When interstitial N in a stack of amorphous HfO2 between W(110) electrodes with 6.2 more O per nm² (1.3 Å from the electrode's outer plane at interface 1, 8.8×10¹³ per cm²) is calculated with DFT (r2SCAN) (remark: one site in one model; includes a wider rearrangement of the stack; only its sign was checked against measurements), the ΔΦe, positive for increasing effective work function is 0.12 eV. When an N vacancy in a TaN(001)/amorphous HfO2/TaN(001) stack (electrode termination layer at interface 1, bonded to 1 Hf and 5 Ta atoms, sheet density 8.0×10¹³/cm²) is calculated with DFT (PBEsol) (remark: one site in one model; only its sign was checked against measurements), the ΔΦe, positive for increasing effective work function is -0.09 eV. When F interstitial in a stack of monoclinic ZrO2(010) between two TiN(001) electrodes (1.9 angstrom from the electrode's outer atomic plane at interface no. 1, 9.2×10¹³ per square centimetre) is calculated with DFT (PBEsol) (remark: one site in one model; the defect moves or rebonds away from this site; the oxide holds a little charge at the Fermi level; only its sign was checked against measurements), the ΔΦe, positive for increasing effective work function is 0.05 eV. We ran DFT (PBEsol) on Mg_Hf in the TiN(001)/m-HfO2(010)/TiN(001) stack (in m-HfO2, 3.2 Å from the outermost atomic plane of the electrode at interface 1, coordinated by 7 O, 9.4×10¹³ cm⁻²) (remark: one site in one model; only its sign was checked against measurements) and found that its ΔΦe, positive for increasing effective work function is 0.34 eV. We ran hybrid DFT (HSE06) on La_Zr in an MIM capacitor (orthorhombic Hf0.5Zr0.5O2 insulator, TiN(111) electrodes) (2.5 Å from the outermost electrode plane at interface 1, site bonded to 6 O, 6.3×10¹³ cm⁻²) (remark: one site in one model; the oxide holds a little charge at the Fermi level; run without spin; only its sign was checked against measurements) and found that its ΔΦe, positive for increasing effective work function is 0.03 eV. When F interstitial in a Ti3AlC(001)/monoclinic HfO2(001)/Ti3AlC(001) stack (interface 1, 4.1 Å on the electrode side, density per area 7.5×10¹³ cm⁻²) is calculated with DFT (r2SCAN) (remark: one site in one model; only its sign was checked against measurements), the ΔΦe, positive for increasing effective work function is 0.00 eV.